{"compound": "SnMgSe2", "space_group": "P63mc", "method": "rVV10", "remark": "without LO-TO splitting", "top zone-centre optical mode [1/cm]": 293}